clean TiN(100), one impact of a neutral 5 eV H atom, incident along the normal, aimed at a point 0.1 Å from the highest Ti atom, on a line that passes 0.10 Å from Ti 0.2 Å below the top and 0.10 Å from N 2.2 Å below the top, slab at 0 K by r²SCAN molecular dynamics (remark: not checked against measurements; the error in the total energy is over a tenth of the energy lost; one trajectory, not a mean; leaves out the loss to the electrons, which may be larger) -> kinetic energy of the reflected hydrogen atom 4.67 eV, H energy retention on reflection 93.5 %